Computed values

| Compound | Symmetry | Functional | Result |
|---|---|---|---|
| Mo3CrB4 | Amm2 | DFT (r2SCAN) | imaginary dielectric function ε_2 (interband only) at 3 eV 14; imaginary dielectric function ε_2 (interband only) at 5 eV 15 |
| ScPtIn4 | Cmcm | DFT (r2SCAN) | imaginary dielectric function ε_2 (interband only) at 0.5 eV 72; imaginary dielectric function ε_2 (interband only) at 0.75 eV 58; imaginary dielectric function ε_2 (interband only) at 1 eV 38; imaginary dielectric function ε_2 (interband only) at 1.25 eV 36; imaginary dielectric function ε_2 (interband only) at 1.5 eV 32; imaginary dielectric function ε_2 (interband only) at 2 eV 32 |
| Ir6GaAl5 | Cmmm | DFT (r2SCAN) | imaginary dielectric function ε_2 (interband only) at 3 eV 11; imaginary dielectric function ε_2 (interband only) at 5 eV 8.1 |
| CaPtAuSb2 | P21/m | DFT (r2SCAN) | imaginary dielectric function ε_2 (interband only) at 3 eV 12; imaginary dielectric function ε_2 (interband only) at 5 eV 6.6 |